| compound | space group | system | theory | remark | net spin on the atom (in its Voronoi cell) [electrons] |
|---|---|---|---|---|---|
| 4H-SiC | - | silicon monovacancy (V(Si)), 4H polytype, charge -2, spin 1, on the quasi-cubic site of Si, about Cs symmetry, nucleus: Si with 4 C at 1.82 to 1.90 Å, 4.89 Å from the atom with the most spin, mean of 2 alike | DD-PBE0 on HSE06 geometries | not fully relaxed | 0.009 |
| HfO₂ | #29 | hafnium monovacancy (V(Hf)), charge -3, spin 1/2, about C1 symmetry, nucleus: Hf with 7 O at 2.02 to 2.24 Å, 2.11 Å from the atom with the most spin | DD-PBE0 on HSE06 geometries | this charge is never the stable one; the electron may be partly the host's own | -0.011 |
| alpha-quartz SiO₂ | - | complex of arsenic incorporated on the silicon sublattice and an oxygen interstitial (As(Si)–Oᵢ), charge 0, spin 1/2, about C1 symmetry, nucleus: Si with 4 O at 1.60 to 1.61 Å, 3.57 Å from the atom with the most spin | PBEsol on HSE06 geometries | - | 0.001 |
| diamond cubic Si | - | complex of a substitutional tin impurity and a carbon interstitial defect (Sn(Si)–Cᵢ), charge -1, spin 1/2, about Cs symmetry, nucleus: Si with 1 C at 1.79 Å, 2 Si at 2.31 Å and 1 Sn at 2.62 Å, 2.67 Å from the atom with the most spin | DD-PBE0 on HSE06 geometries | probably depends on the cell's size | 0.029 |
| beta-Si3N4 | P63/m | B on Si's site next to O on N's site, charge -1, spin 1/2, on the N site with 3 Si at a mean 1.74 Å, about C1 symmetry, nucleus: Si with 4 N at 1.71 to 1.80 Å and 1 B at 2.27 Å, 2.27 Å from the atom with the most spin | DD-PBE0 on HSE06 geometries | this charge is never the stable one | 0.112 |